First-principles data

Within r²SCAN, the 119Sn Mössbauer parameters of beta-Sn3Co is found to have a site-averaged isomer shift δIS (CaSnO3 or SnO2 reference) of 2.19 mm/s.

Within r²SCAN, the 119Sn Mössbauer parameters of orthorhombic Sn8AuCa4 (Pmm2, No. 25) is found to have a site-averaged isomer shift δIS (CaSnO3 or SnO2 reference) of 2.32 mm/s.

The 119Sn Mössbauer spectrum of La2Cu4AlSn3 (P-4m2) was studied in r²SCAN, where its site-averaged isomer shift δIS (CaSnO3 or SnO2 reference) equals 1.70 mm/s.

Within r²SCAN, the 119Sn Mössbauer spectrum of Rh7Sn3 (C2/m) is found to have a site-averaged isomer shift δIS (CaSnO3 or SnO2 reference) of 1.40 mm/s.